{"compound": "methylated a-SiO₂ representing SiOCH, with surface densities of 2.8 nm⁻² for Si-CH₃ and 1.4 nm⁻² for OH", "system": "reaction Ru(PhEt)(Et-chd) → Ru(PhEt)* + Et-chd (Ru(PhEt)(Et-chd) = (1-ethyl-1,4-cyclohexadiene)(ethylbenzene)ruthenium) at a full inhibitor layer of butylphosphonic acid (bound by BuPO3H2 + OH* → PC4H10O3* + H2O; 0.7 per nm²), 1.45 nm² cell, gas at 10 Pa", "method": "transition-state theory on rev-vdW-DF2//r²SCAN+rVV10", "remark": "not checked against measurements; no saddle was found; one patch of a glass that a learned potential made; the products lie above the transition state; the slab may have a lower form; with estimated vibrations", "log₁₀ of the net reaction rate per surface site (s⁻¹) at 150 °C, side reactions ignored": -35.9, "log₁₀ of the net reaction rate per surface site (s⁻¹) at 250 °C, side reactions ignored": -28.2, "log₁₀ of the net reaction rate per surface site (s⁻¹) at 350 °C, side reactions ignored": -23.0}
{"compound": "a-HfO₂ (6.7 OH/nm²)", "system": "reaction [C6H5N]H* + Hf(NEtMe)4 → [C6H5N]Hf(NEtMe)3* + HNEtMe (Hf(NEtMe)4 = tetrakis(ethylmethylamido)hafnium) at a full inhibitor layer of aniline (bound by aniline + OH* → C6H6N* + H2O; 4.2 per nm²), less one molecule per cell,, 1.19 nm² cell, gas at 10 Pa", "method": "transition-state theory on optB88-vdW//r²SCAN+rVV10", "remark": "not checked against measurements; crowded by its periodic images; one patch of a glass that a learned potential made; with estimated vibrations", "log₁₀ of the net reaction rate per surface site (s⁻¹) at 150 °C, side reactions ignored": -0.7, "log₁₀ of the net reaction rate per surface site (s⁻¹) at 250 °C, side reactions ignored": -1.2, "log₁₀ of the net reaction rate per surface site (s⁻¹) at 350 °C, side reactions ignored": -1.6}
{"compound": "bare Cu(111)", "system": "reaction Cu(dmap)2 → C10H23CuN2O2* + H* (by C-H scission; Cu(dmap)2 = bis(1-dimethylamino-2-propoxo)copper), 1.48 nm² cell, gas at 10 Pa", "method": "transition-state theory on rev-vdW-DF2//r²SCAN+rVV10", "remark": "this method missed its lab check on sticking probabilities; a lower, reacted state exists; assumes that the H is carried off; with estimated vibrations", "log₁₀ of the net reaction rate per surface site (s⁻¹) at 150 °C, side reactions ignored": 1.9, "log₁₀ of the net reaction rate per surface site (s⁻¹) at 250 °C, side reactions ignored": 3.7, "log₁₀ of the net reaction rate per surface site (s⁻¹) at 350 °C, side reactions ignored": 4.1, "log₁₀ of the net reaction rate per surface site (s⁻¹) at 450 °C, side reactions ignored": 4.1}
{"compound": "clean TiN(100) surface", "system": "reaction RuO4 → RuO3* + O* at a full inhibitor layer of diethyl sulfide (bound by Et2S → C2H5S* + C2H5*; 2.2 per nm²), less one molecule per cell,, 1.78 nm² cell, gas at 10 Pa", "method": "transition-state theory on optB88-vdW//r²SCAN+rVV10", "remark": "not checked against measurements; from a constrained structure, not a true saddle; no saddle was found; other bonds change too; with estimated vibrations", "log₁₀ of the net reaction rate per surface site (s⁻¹) at 150 °C, side reactions ignored": 4.3, "log₁₀ of the net reaction rate per surface site (s⁻¹) at 250 °C, side reactions ignored": 4.3, "log₁₀ of the net reaction rate per surface site (s⁻¹) at 350 °C, side reactions ignored": 4.2}
{"compound": "clean W(110) surface", "system": "reaction [C4H9S]* + HfCp2Cl2 → Cl* + [C4H9S]Hf(C5H5)2Cl (HfCp2Cl2 = dichlorobis(cyclopentadienyl)hafnium) at a full inhibitor layer of butanethiol (bound by BuSH → C4H9S* + ½ H2; 6.1 per nm²), less one molecule per cell,, 1.48 nm² cell, gas at 10 Pa", "method": "transition-state theory on optB88-vdW//r²SCAN+rVV10", "remark": "not checked against measurements; from a constrained structure, not a true saddle; the final products' energy is unknown; the reference layer relaxed to a lower form; with estimated vibrations", "log₁₀ of the net reaction rate per surface site (s⁻¹) at 150 °C, side reactions ignored": -53.7, "log₁₀ of the net reaction rate per surface site (s⁻¹) at 250 °C, side reactions ignored": -43.8, "log₁₀ of the net reaction rate per surface site (s⁻¹) at 350 °C, side reactions ignored": -37.0}